First-principles data

ScNiIn (Pmma, #51) by r²SCAN -> nearest-neighbour Ni–Ni distance 2.53 Å, shortest Ni–In distance 2.60 Å, shortest Sc–Ni distance 2.66 Å
UOBr3 (C2/m, #12) by r²SCAN+rVV10 -> electron effective mass 9.10 m₀
Li4Mn3Fe(BO3)4 (P1, #1) by r²SCAN+U -> O 2p electron count per atom (filled states) 5.1, DOS-weighted average of E − E_VBM over occupied O 2p states -4.26 eV
LaNi3Ge2 (P63/mmc, #194) by r²SCAN -> elastic modulus c11 188 GPa, elastic modulus c12 142 GPa, elastic modulus c13 75.5 GPa, elastic modulus c33 184 GPa, elastic modulus c44 51.3 GPa
Ba2Pd4In3Sn (P-4m2) by r²SCAN -> Ba 5d partial density of states at the Fermi level per eV per Ba atom 0.52, Pd 4d partial density of states at the Fermi level per eV per Pd atom 0.20, In 5s partial density of states at the Fermi level per eV per In atom 0.085, In 5p partial density of states at the Fermi level per eV per In atom 0.61, Sn 5s partial density of states at the Fermi level per eV per Sn atom 0.039, Sn 5p partial density of states at the Fermi level per eV per Sn atom 0.68
Sr4WN4Cl2 (P21/m, #11) by HSE06 -> calculated smallest direct gap 3.22 eV, calculated E_g (with SOC) 3.22 eV, calculated direct band gap with SOC 3.22 eV
Zn3InGa2 (C2/m, #12) by r²SCAN -> absorptive part of the interband relative permittivity at 3 eV 9.3, absorptive part of the interband relative permittivity at 5 eV 1.8
hydroboracite (CaMgB6O8(OH)6·3H2O) by r²SCAN -> electron effective mass at 13° from c* 0.57 m₀, effective electron mass m*_e (⊥ to that direction) 0.61 m₀
Ba6Sb2NSe (P21/c, #14) by HSE06 -> calculated VBM–CBM gap 0.00 eV
LaYAuGa (F-43m, #216) by r²SCAN -> Fermi-level DOS including spin-orbit effects 0.53 per eV per atom
Zr3Ni4Si2 (P-62m, #189) by r²SCAN -> shear modulus μ 69.7 GPa, modulus of elasticity in tension 184 GPa, Poisson's ratio (μ) 0.32, density ρ 7.07 g cm⁻³, bulk modulus (K) 169 GPa, universal anisotropy index A^U 1.4
C16H12ClN3S (P-1) by r²SCAN+rVV10 -> formation enthalpy 0.03 eV/atom